Task: estimate the r2SCAN result for an O atom (bonded to 3 In and 1 Ga; 3.07 Å from the defect) at an O vacancy holding two H (charge 0; as two H on metals; the missing O was bonded to 3 Ga; nearest metals Ga at 2.0 Å, Ga at 2.1 Å, Ga at 2.5 Å, Ga at 3.4 Å and In at 3.5 Å) in amorphous indium gallium oxide with an atomic In:Ga ratio of 1:5 (remark: such values missed their lab check; a learned potential made the glass).
Answer: C_Q(¹⁷O) -2.70 MHz and EFG asymmetry parameter η 0.62

Q: What does r2SCAN give for an O atom (bonded to 3 Ga; 2.98 Å from the defect) at interstitial H (charge -1; as H on metal; nearest metals Ga at 1.6 Å, Ga at 2.6 Å, Ga at 2.7 Å, Ga at 2.8 Å and Zn at 2.9 Å) in amorphous gallium zinc oxide with an atomic Ga:Zn ratio of 5:1 (remark: such values missed their lab check; a learned potential made the glass; usually not the lowest form at this charge)?
A: The C_Q(¹⁷O) is 5.72 MHz and the EFG asymmetry parameter η is 0.03.

Q: What does LAK on r2SCAN geometries give for an O atom (bonded to 1 In, 1 Ga and 2 Zn at 1.82 to 2.11 Å) in amorphous multicomponent oxide with In, Ga and Zn cations in a mole ratio of 2:1:2 (defect-free quenched configuration #5) (remark: such values missed their lab check; a learned potential made the glass)?
A: The C_Q(¹⁷O) is -2.74 MHz.

Q: What does HSE06 on r2SCAN geometries give for an O atom (bonded to 2 In and 1 Ga; 2.98 Å from the defect) at an O vacancy (charge +2; the missing O was bonded to 1 In and 2 Ga; nearest metals Ga at 1.7 Å, Ga at 2.0 Å, In at 2.5 Å, Ga at 3.0 Å and Ga at 3.0 Å) in amorphous indium gallium oxide with an atomic In:Ga ratio of 1:2 (remark: such values missed their lab check; a learned potential made the glass)?
A: The C_Q(¹⁷O) is 5.32 MHz.

Q: What does LAK on r2SCAN geometries give for an O atom (bonded to 1 In and 3 Zn at 1.95 to 2.12 Å) (the higher in coupling of 2 such) in amorphous indium zinc oxide with an atomic In:Zn ratio of 1:3 (defect-free quenched configuration #6) (remark: such values missed their lab check; a learned potential made the glass)?
A: The C_Q(¹⁷O) is 3.00 MHz.

Q: What does LAK on r2SCAN geometries give for an O atom (bonded to 2 Ga and 1 Zn; 3.14 Å from the defect) at an O vacancy holding one H (charge -1; as H on metal; the missing O was bonded to 2 Ga and 1 Zn; nearest metals Ga at 1.6 Å, Zn at 1.8 Å, Ga at 3.1 Å, Zn at 3.4 Å and Ga at 3.5 Å) in amorphous gallium zinc oxide with an atomic Ga:Zn ratio of 2:1 (remark: such values missed their lab check; a learned potential made the glass; metals trap two of the electrons)?
A: The C_Q(¹⁷O) is 4.31 MHz.

Q: What does LAK on r2SCAN geometries give for an O atom (bonded to 3 In and 1 Zn at 2.11 to 2.21 Å) in amorphous In-Ga-Zn oxide (In:Ga:Zn = 4:1:1) (defect-free, quenched sample 7) (remark: such values missed their lab check; a learned potential made the glass)?
A: The C_Q(¹⁷O) is 2.35 MHz.

Q: What does HSE06 on r2SCAN geometries give for an O atom (bonded to 2 In and 1 Zn; 2.89 Å from the defect) at an O vacancy holding one H (charge +1; as H on metal; the missing O was bonded to 3 In and 1 Zn; nearest metals Zn at 1.9 Å, In at 2.1 Å, In at 2.2 Å, In at 2.8 Å and Zn at 3.0 Å) in amorphous multicomponent oxide with In, Ga and Zn cations in a mole ratio of 5:1:3 (remark: such values missed their lab check; a learned potential made the glass)?
A: The C_Q(¹⁷O) is 5.02 MHz.